DFT results

| Formula | Symmetry | Case | Functional | Remark | Result |
|---|---|---|---|---|---|
| zinc-blende gallium phosphide | - | H–N defect pair (H_{i}–N_{P}), lowest-energy structure taken separately for each charge | hybrid DFT (HSE06) | not checked against measurements | (0/-1) charge transition level above the VBM at -1.5% hydrostatic volume change 1.762 eV; (0/-1) charge transition level above the VBM at +1.5% hydrostatic volume change 1.971 eV; ε(0/-1) − E_VBM at -2% (001) biaxial strain, lowest-energy orientation 1.624 eV; ε(0/-1) − E_VBM at +2% (001) biaxial strain, lowest-energy orientation 1.897 eV; (0/-1) charge transition level above the VBM at -1% strain under uniaxial stress along [110], most favorable defect orientation 1.805 eV; (0/-1) charge transition level above the VBM at +1% strain under uniaxial stress along [110], most favorable defect orientation 1.916 eV |
| Ti5Si3 | P63/mcm | W migration by the vacancy mechanism, on Ti's site, paired with a vacancy of Ti | PBEsol on r2SCAN geometries | not checked against measurements; activation energies built on it missed their lab check | migration energy along [001] 3.11 eV; upper-bound activation energy for migration in three dimensions 4.38 eV; maximum saddle-point energy of the dopant-moving jumps, with the lowest dopant–vacancy pair as zero 2.90 eV |
| amorphous Si3N4 film surface with NH2 and NH site densities of 4.3 and 4.3 nm⁻², respectively | - | reaction C6H5S* + H* → PhSH at a full inhibitor layer of benzenethiol (bound by PhSH + NH2* → C6H5S* + NH3; 3.4 per nm²), slab cell with a surface area of 1.16 nm² | transition-state theory on r2SCAN+rVV10 | this method missed its lab check on layers' densities and losses; from a constrained structure, not a true saddle; its edge-sharing tetrahedra may be unusually reactive; one patch of a glass that a learned potential made; the slab has a lower form; with estimated vibrations | Arrhenius activation energy of the forward reaction at 250 °C 2.94 eV; forward log10 A (A in s⁻¹, 250 °C) 13.5; log10 of the forward rate constant in s⁻¹ at 250 °C -14.9; log10 of the reverse rate constant in s⁻¹ at 250 °C 11.6 |
| amorphous indium gallium zinc oxide with an atomic ratio of In:Ga:Zn = 4:2:3 | - | O atom (bonded to 3 In; 3.43 Å from the defect) at interstitial H (charge +1; as a hydroxyl; nearest metals Zn at 2.4 Å, In at 2.4 Å, In at 2.7 Å, In at 2.8 Å and In at 3.0 Å) | DFT (r2SCAN) | such values missed their lab check; a learned potential made the glass | ¹⁷O quadrupole coupling constant (C_Q) 4.81 MHz; quadrupolar asymmetry 0.33 |
| H loss from adsorbed Mo(NH2)Br to give Mo(NH)Br* and H* on β-Mo2N(001) with Mo/N termination | - | - | harmonic transition-state theory on RPBE//rev-vdW-DF2 | - | log₁₀(k_−1/s⁻¹), reverse step, per site with θ = 1 for each reacting adsorbate, T = 300 °C 1.7 |
| a-Al2O3/a-In3GaZn2O8 stack | - | O atom (bonded to 1 Zn at 1.98 Å and 3 In at 2.08 to 2.16 Å; 6.6 Å into the amorphous In3GaZn2O8 from the interface) in a stack | hybrid DFT (HSE06) | one small model of the interface | IAO atomic charge of oxygen in the electronic ground state -0.93 e |
| reaction [In(C2H4NO2)(H2O)4]²⁺ + C2H4NO2⁻ ⇌ [In(C2H4NO2)2(H2O)2]⁺ + 2 H2O in aqueous solution | - | ligand, in any protonation state: glycinate | ωB97M-V/SMD//B3LYP-D4 with 12 explicit outer waters | this method missed its lab check; the method's mean absolute error on like measurements is 1.8 log units | log K for binding at 25 °C 7.2; ΔG° of reaction at 25 °C -41.2 kJ/mol |
| gaseous [LiBr]2 | - | name: lithium bromide dimer | ωB97M-V//ωB97X-D3(BJ) | - | Br 4p component of the MO emptied upon vertical ionization 100 %; root-mean-square (RMS) radius of the orbital from which the electron is removed in vertical ionization 2.3 Å |
| alpha-Al2O3 | R-3c | P on Al's site, net spin 0 μB at charge -2 and 1 μB at charge -3 | DD-r2SCAN | one charge is never the lowest (negative U) | E(2−/3−) - E_VBM 8.18 eV; E_CBM - E(2−/3−) 1.97 eV |
| a stack of Al-doped HfO2/SiO2 on Si(001) | - | interface 2, the first interface of SiO2 with HfO2 | hybrid DFT (HSE06) | one small model of the interface; this method missed its lab check | valence band offset, EV(a-SiO2) − EV(a-HfO2) -0.26 eV; conduction band offset (CBO) of amorphous HfO2 relative to amorphous SiO2, positive if the HfO2 CBM is higher -1.66 eV |
| gallium- and fluorine-doped tetragonal ZrO2 (space group P42/nmc) with Ga on 12.5% of the cation sites and F on 6.25% of the anion sites | - | unstressed, disorder represented by a single Zr28Ga4O60F4 quasirandom cell | r2SCAN+rVV10 | not checked against measurements | pseudocubic short-axis length 5.061 Å; intermediate pseudocubic lattice constant 5.066 Å; length of the longest pseudocubic cell edge 5.246 Å |
| zinc-blende gallium arsenide | F-43m | H–vacancy defect pair (H_{i}–V_{As}), charge -1, spin 1/2, about C1 symmetry, nucleus: Ga with 4 As at 2.45 to 2.46 Å, 4.14 Å from the atom with the most spin | r2SCAN on HSE06 geometries | this charge is never the stable one; the isotropic part lacks core polarization; in a test radical the isotropic part was over 25% off the all-electron value | isotropic hf interaction constant a of ⁶⁹Ga 116 MHz; ⁶⁹Ga anisotropic hyperfine parameter b (A∥ = a + 2b) 7.44 MHz |
| gaseous 1-C4H8 | - | name: 1-butene | B2GP-PLYP-D3(BJ)//ωB97X-D3(BJ) | - | vertical ionization energy 9.72 eV; adiabatic ionization potential 9.35 eV |
| an isolated pair of neutral Mg and Ar atoms | - | lowest electronic state found | scalar-relativistic r2SCAN | - | splitting between the two lowest-energy electron configurations found (R = 0.7 Å) 0.50 eV; splitting between the two lowest-energy electron configurations found (R = 0.8 Å) 0.88 eV; splitting between the two lowest-energy electron configurations found (R = 0.9 Å) 0.96 eV |
| the reaction Ta(C2H5)Cl4* → TaCl4* + C2H5* on Al-terminated Al3Ta(110) | - | - | harmonic transition-state theory on rev-vdW-DF2 | this method missed its lab check on barriers; the program warned about an electronic state | log₁₀(k_−1/s⁻¹), reverse step, per site with θ = 1 for each reacting adsorbate, T = 300 °C 0.8 |
| gaseous MnS | - | name: manganese monosulfide | B2GP-PLYP-D3(BJ)//ωB97X-D3(BJ) | not checked against measurements | vertical ionization energy 8.06 eV; adiabatic ionization potential 7.93 eV; electron affinity at the fixed neutral geometry 1.69 eV |
| hexafluorobutadiene adsorbed on fluorinated wurtzite ZnO(10-10), with 11.9 F per nm² | - | non-dissociative adsorption, θ = 0.75 nm⁻² | HSE06-D3//r2SCAN+rVV10 | not checked against measurements; the surface is metastable, as it has a lower form; a bond of the surface opens | ΔE_ads (negative means binding) -0.54 eV |
| zinc- and tin-codoped wurtzite GaN, with 8.33% and 8.33% of cation sites occupied, respectively | - | stress-free, Ga40Zn4Sn4N48 SQS supercell, one configuration, monodomain | DFT (r2SCAN) | not checked against measurements | e33 0.85 C m⁻²; e31 -0.45 C m⁻²; e15 -0.30 C m⁻²; e31,f piezoelectric coefficient of a substrate-clamped film -0.67 C m⁻² |
| reactant-complex minimum on the gas-phase potential energy surface for the oxidative addition RuCl2(CO)2 + NH3 → RuH(NH2)Cl2(CO)2 | - | singlet state | ωB97X-D3(BJ) | - | N–H distance (bond broken in the reaction) 1.02 Å; Mayer bond order for the nitrogen–hydrogen bond that undergoes cleavage in the reaction 0.96; Ru-N bond distance (bond that forms during the reaction) 2.15 Å; Mayer bond order of the Ru–N bond formed in the reaction 0.42; Ru-H bond distance (bond that forms during the reaction) 2.66 Å; Mayer bond order of the Ru–H bond formed in the reaction 0.00 |
| Ti2TlC | P6_3/mmc | r²SCAN geometry | r2SCAN + spin-orbit coupling + Boltzmann transport with a constant mean free path | the same calculation in r2SCAN missed its lab check; so anisotropic that a polycrystal's value can lie far from the mean | 295 K Hall concentration (unsigned, from the mean Hall coefficient) 1.77 ×10²² cm⁻³; Hall mobility at 295 K normalized to a 1 nm mean free path 1.69 cm² V⁻¹ s⁻¹ |
| gas-phase reaction MoF5 → MoF4 + F | - | - | rev-vdW-DF2//PBE0-D3(BJ) | - | molar reaction enthalpy at 298 K 463.8 kJ/mol |
| Sc in place of Al paired with a vacancy of N at the 180° domain wall on (21-30) in wurtzite AlN | - | an IDB* with a kink every 2½ cells, whose step moves those kinks, charge +1, defect at (0.333, 0.667, 0) and (0.333, 0.667, 0.5) of the non-polar parent's cell, one defect per 82 Å² of wall | r2SCAN on r2SCAN+rVV10 geometries | not checked against measurements | energy barrier for moving the defect-free domain wall over the same wall area 1.027 eV |
| polar orthorhombic (Pca21) ZrO2 with Gd on 6.25% of the cation sites and compensating vacancies on 1.56% of the O sites | - | (001) film at +2% biaxial strain, one quasi-random Zr30Gd2O63 cell | DFT (PBEsol) | not checked against measurements | a-axis lattice parameter 5.368 Å; lattice parameter b 5.178 Å; c 5.048 Å |
| Bi adsorbed on free-standing single-layer h-BN | - | - | hybrid DFT (HSE06) | lacks dispersion, which matters here; not checked against measurements | neutral defect formation energy relative to bulk Bi 2.28 eV |